{"compound": "Au1 Ni2 Pd6 Sn3", "space_group": "C2/m", "method": "DFT-r2SCAN", "heat of formation [eV/atom]": -0.34}